Task: estimate the HSE06 result for Mn_Al in α-Al2O3 (charge -1, spin 5/2, about C3 symmetry, nucleus: O with 3 Al at 1.80 to 1.92 Å and 1 Mn at 1.99 Å, 1.99 Å from the atom with the most spin, mean of 3 alike).
Answer: ¹⁷O Fermi contact term -6.53 MHz, ¹⁷O anisotropic HFCC A_aniso (A∥ = A_iso + 2A_aniso) -1.23 MHz, ¹⁷O quadrupole coupling constant 2.12 MHz, EFG asymmetry parameter η 0.86, Voronoi atomic spin population ρ 0.072 electrons and Ns↑ − Ns↓ in the atom's PAW sphere 0.003 electrons